First-principles data

- Pca2_1 ZrO2 (001) slab in vacuum (6 cation layers), polar axis along c, uptake of 1 H2O per face per 27 Å² cell, face polarity as cut: HSE06 on r2SCAN+rVV10 geometries (remark: not checked against measurements) relative energy of the parent bulk polymorph, referenced to bulk monoclinic P21/c 62.7 meV per cation
- a free-standing (001) film of 6 cation layers cut from polar orthorhombic (Pca21) HfO2, polar axis c, with 1 × (O replaced by 2 Cl) on each face per 26 Å² cell, faces named by its polarization as cut: LDA on r2SCAN+rVV10 geometries (remark: not checked against measurements) relative energy of the parent bulk polymorph, referenced to bulk monoclinic P21/c 48.6 meV per cation